## FeCo6Zn3 [P21/m], (100) surface
RPBE results
remark: on (100), C next to Co, O to Co and Zn
activation barrier Ea for CO2(ads) dissociation calculated with the RPBE functional: 1.13 eV
activation barrier Ea for dissociating gaseous CO2 on the surface, calculated with the RPBE functional: 0.349 eV
RPBE dissociative adsorption energy of CO2 (adjacent fragments): -0.97 eV
DFT-RPBE transition state energy for dissociative chemisorption of CO2: 0.35 eV

## CaRhCu(101) slab [Pnma, no. 62]
RPBE results
remark: on (101), C next to Ca and Rh, O to Ca and Cu
activation barrier Ea for CO2(ads) dissociation calculated with the RPBE functional: 1.10 eV
DFT-RPBE transition state energy for dissociative chemisorption of CO2: -0.85 eV

## G-phase Zr6Ni16Ge7(110) slab
RPBE results
remark: on the Zr2Ni8Ge3 side of (110), next to Ni and Zr
activation barrier Ea for CO2(ads) dissociation calculated with the RPBE functional: 0.12 eV

## ErAu2 [I4/mmm], (110) surface
RPBE results
remark: on (110), next to Er
activation barrier Ea for CO2(ads) dissociation calculated with the RPBE functional: 1.52 eV
activation barrier Ea for dissociating gaseous CO2 on the surface, calculated with the RPBE functional: 1.04 eV
DFT-RPBE transition state energy for dissociative chemisorption of CO2: 1.04 eV

## BaPtSn3(112) slab [I4mm, no. 107]
RPBE results
remark: on the Pt side of (112), C next to Pt, O to Ba and Sn
activation barrier Ea for CO2(ads) dissociation calculated with the RPBE functional: 1.29 eV
activation barrier Ea for dissociating gaseous CO2 on the surface, calculated with the RPBE functional: 1.147 eV
RPBE dissociative adsorption energy of CO2 (adjacent fragments): 0.09 eV
DFT-RPBE transition state energy for dissociative chemisorption of CO2: 1.15 eV

## Y2GaAs(010) slab [Cmcm, no. 63]
RPBE results
remark: on the Y side of (010), next to Ga and Y
activation barrier Ea for CO2(ads) dissociation calculated with the RPBE functional: 0.80 eV
DFT-RPBE transition state energy for dissociative chemisorption of CO2: -0.86 eV

## YGa6 [P4/nbm], (201) surface
RPBE results
remark: on (201), C next to Ga, O to Ga and Y
activation barrier Ea for CO2(ads) dissociation calculated with the RPBE functional: 0.74 eV
activation barrier Ea for dissociating gaseous CO2 on the surface, calculated with the RPBE functional: 0.602 eV
DFT-RPBE transition state energy for dissociative chemisorption of CO2: 0.60 eV

## CeZn2Al2(112) slab [I4/mmm, no. 139]
RPBE results
remark: on (112), C next to Al, O to Al and Ce
activation barrier Ea for CO2(ads) dissociation calculated with the RPBE functional: 0.28 eV

## YZn11(210) slab [I41/amd, no. 141]
RPBE results
remark: on (210), C next to Zn, O to Y and Zn
activation barrier Ea for CO2(ads) dissociation calculated with the RPBE functional: 0.55 eV
activation barrier Ea for dissociating gaseous CO2 on the surface, calculated with the RPBE functional: 0.267 eV
RPBE dissociative adsorption energy of CO2 (adjacent fragments): -0.05 eV
DFT-RPBE transition state energy for dissociative chemisorption of CO2: 0.27 eV